Simulation summary

We ran HSE06 on Cu2(CO3)Br2 [C2] and found that its magnetic moment is 0.00 μB per atom.